{"compound": "a single Ru adatom on bare Si(100), with buckled dimers (p(2×2))", "system": "including any reaction with the surface", "method": "GGA-PBEsol", "remark": "the same calculation in r2SCAN+rVV10 missed its lab check; it reacts with the surface, and a lower structure may well be missing", "binding energy against the free atom (positive if bound) [eV]": 6.11}
{"compound": "single Ir adatom on a free monolayer of MoS2, with one top S in 16 missing", "system": "adsorbed without reacting with the surface", "method": "r²SCAN+rVV10", "remark": "this method missed its lab check", "binding energy against the free atom (positive if bound) [eV]": 5.45}
{"compound": "single Ru adatom on Ru(0001), with a full layer of H in fcc hollows", "system": "allowing chemical reaction with the surface", "method": "RPBE", "remark": "the same calculation in r2SCAN+rVV10 missed its lab check; it reacts with the surface, and a lower structure may well be missing", "binding energy against the free atom (positive if bound) [eV]": 3.35}
{"compound": "a single Mo adatom on bare TiN(100)", "system": "unreacted with the surface", "method": "r²SCAN+rVV10", "remark": "this method missed its lab check", "binding energy against the free atom (positive if bound) [eV]": 1.99}
{"compound": "single Ir_ad on clean Al2O3(0001) (α phase)", "system": "adsorbed without reacting with the surface", "method": "GGA-PBEsol", "remark": "the same calculation in r2SCAN+rVV10 missed its lab check", "binding energy against the free atom (positive if bound) [eV]": 2.52}
{"compound": "single Ir adatom on α-cristobalite SiO2(101) with 4.9 single silanols per nm²", "system": "adsorbed without reacting with the surface", "method": "rev-vdW-DF2", "remark": "the same calculation in r2SCAN+rVV10 missed its lab check; may include a change of the surface itself; rests on an intact structure that is metastable against reacting with the surface", "binding energy against the free atom (positive if bound) [eV]": 1.53}
{"compound": "lone nickel adatom on the bare (-111) facet of monoclinic-phase HfO2", "system": "adsorbed without reacting with the surface", "method": "rev-vdW-DF2", "remark": "the same calculation in r2SCAN+rVV10 missed its lab check; rests on an intact structure that is metastable against reacting with the surface; the program warned about an electronic state", "binding energy against the free atom (positive if bound) [eV]": 1.99}